Computed values

MoNbAg2Al4 in No. 25, biaxially strained by -1.6% in the (100) plane; PBEsol; distance from silver to the furthest atom in its first coordination sphere 2.905 Å; (100) out-of-plane strain 2.002 %
AgCuS (silver copper sulfide) in No. 63, biaxially strained by +0.75% in the (100) plane; PBEsol; distance from silver to the furthest atom in its first coordination sphere 2.416 Å
LiAg3O2 in No. 72, biaxially strained by +0.75% in the (001) plane; PBEsol; distance from silver to the furthest atom in its first coordination sphere 2.114 Å; (001) out-of-plane strain -0.521 %
Ag2CuSn in Pmm2, +3% biaxial strain in the (010) plane; PBE; distance from silver to the furthest atom in its first coordination sphere 3.094 Å; (010) out-of-plane strain -2.717 %
AgTlTe in No. 62, biaxially strained by -0.8% in the (001) plane; PBE; distance from silver to the furthest atom in its first coordination sphere 3.663 Å; (001) out-of-plane strain 1.190 %
Ag9InSnBi in No. 38, -0.75% [100] uniaxial strain; PBEsol; distance from silver to the furthest atom in its first coordination sphere 3.124 Å; average Poisson strain 0.327 %
W3Ag in No. 10, biaxially strained by +1% in the (001) plane; PBE; distance from silver to the furthest atom in its first coordination sphere 3.237 Å; (001) out-of-plane strain -1.212 %